Simulation summary

ThUSi (thorium uranium silicide) (space group P4/nmm); r2SCAN meta-GGA; theoretical E_gap: 0.00 eV